Calculated properties

* C3F3BrN2S3 in P21/m: r2SCAN+D3(BJ) mean distance from the F site to its first shell of neighbours 1.333 Å
* C6F4BrNO in P2_1, #4: r2SCAN+D3(BJ) mean distance from the F site to its first shell of neighbours 1.325 Å
* C5H4F2OS2 in C2/c, #15: r2SCAN+D3(BJ) mean distance from the F site to its first shell of neighbours 1.413 Å
* C12F8N4O2 in C2/m: r2SCAN+D3(BJ) mean distance from the F site to its first shell of neighbours 1.314 Å
* C24F16N2 in P21/c: r2SCAN+D3(BJ) mean distance from the F site to its first shell of neighbours 1.329 Å
* Li2CrF4 in C2/m, #12: HSE06 mean distance from the F site to its first shell of neighbours 2.144 Å